Formula, Symmetry, System, Functional, Remark, Isotropic HFCC for ¹³C [MHz], Anisotropic ¹³C HFC A_aniso (A∥ = A_iso + 2A_aniso) [MHz], ∫(ρ↑ − ρ↓) dV over the atom's Voronoi cell [electrons]
diamond (C), -, "chlorine substitutional (Cl_C), charge 0, spin 3/2, about C2v symmetry, nucleus: C with 4 C at 1.54 to 1.56 Å, 2.55 Å from the atom with the most spin, mean of 4 alike", DD-PBE0 on HSE06 geometries, the ground state is unsure, 9.00, 0.47, 0.015
4H-SiC, P63mc, "N on C's site next to interstitial O, 4H polytype, charge 0, spin 1/2, on the quasi-cubic site of C, about Cs symmetry, nucleus: C with 4 Si at 1.85 to 1.88 Å, 1.85 Å from the atom with the most spin, mean of 2 alike", PBEsol on HSE06 geometries, this charge is never the stable one, 21.2, 2.32, 0.037